Simulation summary

With PBEsol (partly with r2SCAN force constants) + T-matrix and Boltzmann transport, we obtain for Na on In's site in bixbyite In2O3 (space group Ia-3) (C2-symmetric In site, charge -2, no free-carrier scattering, 1e20 defects/cm³, 300 K, relaxation-time approximation) (remark: the same calculation in r2SCAN missed its lab check on dopants that give free carriers; the defect's scattering is probably a little low; the change in the bonds probably reaches beyond the atoms calculated) a phonon frequency (below which 50% of the heat is carried) of 1.4 THz and a phonon mean free path (below which 50% of the heat is carried) of 120 nm. With transition-state theory on r2SCAN+rVV10, we obtain for the reaction O-H* + AlMe3 → O-AlMe2* + CH4 (first ligand exchange) on GaAs(110) with full OH coverage of the surface Ga sites and full H coverage of the surface As sites (one per site) (1.35 nm² surface cell) (remark: this method missed its lab check on barriers) a log10 of the rate of crossing the barrier in s⁻¹ (from the gas at 1 Torr, per free site, 400 °C) of 4.7, a log10 of the rate constant of crossing the barrier in s⁻¹ (from the adsorbed state, 100 °C) of 3.9, a log10 of the rate constant of crossing the barrier in s⁻¹ (from the adsorbed state, 200 °C) of 5.8, a log10 of the rate constant of crossing the barrier in s⁻¹ (from the adsorbed state, 300 °C) of 7.1 and a log10 of the rate constant of crossing the barrier in s⁻¹ (from the adsorbed state, 400 °C) of 8.0. With PBEsol at r2SCAN's lattice, we obtain for the Mg–Be complex (Mg_Ga–Be_i) in wurtzite GaN (charge +1, Cs symmetry, local vibrational mode: the 3rd highest of 8, mostly of atoms other than the defect's Be, in a phonon gap) (remark: its lab check passed, but had no case like this) a harmonic wavenumber of 490 cm-1. With r2SCAN-D4/SMD//B3LYP-D4 with 12 explicit outer waters, we obtain for [Ti(C6H5O2)(OH)(H2O)4]²⁺(aq) ⇌ [Ti(C6H4O2)(OH)(H2O)4]⁺(aq) + H⁺(aq) (ligand, in any protonation state: catecholate) (remark: the same calculation in ωB97M-V/SMD missed its lab check; the method's mean absolute error on like measurements is 2.6 log units) a pKa at 25 °C of -1.2. With r2SCAN+rVV10, we obtain for the reaction F* + H* → HF(g) (recombinative desorption) at two neighbouring top atoms (Si-F and Si-H) on otherwise H-covered 4H-SiC(0001) (0.98 nm² cell) a change in the cell's outward dipole (after the step, with any gaseous product gone, from the surface before the step) of 0.06 e Å. With DFT (r2SCAN), we obtain for Pd (space group No. 225) (under uniaxial tension along [100], all other stress components relaxed) (remark: a lower, probably false magnetic state was set aside; past the first instability in r2SCAN) a transverse strain (perpendicular to the load and to [010], at 7.5% tensile strain) of -2.8 %, a transverse strain (perpendicular to the load and to [010], at 10% tensile strain) of -3.5 %, a transverse strain (perpendicular to the load and to [010], at 12.5% tensile strain) of -4.1 %, a transverse strain (perpendicular to the load and to [010], at 15% tensile strain) of -4.6 %, a transverse strain (perpendicular to the load and to [010], at 17.5% tensile strain) of -5.0 % and a transverse strain (perpendicular to the load and to [010], at 20% tensile strain) of -5.3 %. With ωB97M-V/SMD//B3LYP-D4, we obtain for the first transition state in the aqueous oxidation of the Si-H bond of Si(SiH3)F2-H (a cluster model of silicon) by H2O2 with F⁻ (3 further explicit waters, etchant at 1 mol/L, its parts already together, multistep oxidation; at this point: Si-O forms and H transfer) a Si-H Wiberg bond order (bond to the leaving group) of 0.87, an intrinsic atomic orbital charge on the central Si of 1.31 e, an intrinsic atomic orbital charge on the leaving H of -0.19 e and a Si-O Wiberg bond order (forming bond) of 0.22. Calculations on Al vacancy diffusion in Al1 Sc1 (space group No. 221) (self-diffusion, rich conditions limited only by precipitation of the pure elements or spontaneous vacancies, not by secondary compounds) with RPBE on r2SCAN geometries (remark: the same calculation in r2SCAN missed its lab check; the whole cell distorts, so it may depend on the cell's size; an upper bound; diffusion in real samples may be far faster) yield an activation energy of diffusion with equilibrium vacancies (Sc-rich) of 2.76 eV and an activation energy of diffusion with equilibrium vacancies (Al-rich) of 3.63 eV. Calculations on an O atom (bonded to 3 Al at 1.79 to 1.85 Å; 2.6 Å from the defect's centre; 1.1 Å into the amorphous Al2O3 from the interface at the N face (000-1) of GaN) at an N vacancy (charge +1; 0.9 Å into the GaN from the interface at the N face (000-1) of GaN) in a stack of (0001) GaN capped with Al2O3 with PBEsol ΔSCF on HSE06 geometries (remark: atoms' shifts narrowly missed their lab check; one small model of the interface; the glass has partly ordered) yield a core-level O 1s binding-energy shift (relative to the same atom without the defect) of 0.80 eV, an initial-state part of the O 1s shift (relative to the same atom without the defect) of 0.87 eV and a final-state (screening) part of the O 1s shift (relative to the same atom without the defect) of -0.07 eV. Calculations on the reaction H* + H* → H2(g) (recombinative desorption) at neighbouring atoms of two dimers in one row (Si-H and Si-H) on H-covered Si0.25Ge0.75(001)-2×1, strained to the lattice of Si (−3.0%) (2.36 nm² supercell) with r2SCAN+rVV10 (remark: not checked against measurements; one random arrangement of the alloy) yield a reaction energy (to the separated products) of 2.39 eV, a reaction energy (to the adsorbed products, before desorption) of 2.34 eV and a desorption energy of the gaseous product of 0.05 eV. With G0W0@ωB97X-D3(BJ)//ωB97X-D3(BJ), we obtain for gaseous Mo(tBu)Cl5 (name: (tert-butyl)pentachloromolybdenum) (remark: not checked against measurements) a binding energy of occupied level 1 (counted from the highest, with levels of like energy grouped) of 9.5 eV, a binding energy of occupied level 2 (counted from the highest, with levels of like energy grouped) of 10.2 eV, a binding energy of occupied level 3 (counted from the highest, with levels of like energy grouped) of 10.4 eV, a binding energy of occupied level 4 (counted from the highest, with levels of like energy grouped) of 10.8 eV, a binding energy of occupied level 5 (counted from the highest, with levels of like energy grouped) of 11.1 eV and a binding energy of occupied level 6 (counted from the highest, with levels of like energy grouped) of 11.8 eV. With DD-RSH-CAM, we obtain for a substitutional B impurity at the S site in 1T-HfS2 (remark: not converged with the cell's size; an unsure finite-size correction) a transition level above valence band (+5/+3) of 1.01 eV and a transition level below conduction band (+5/+3) of 1.06 eV.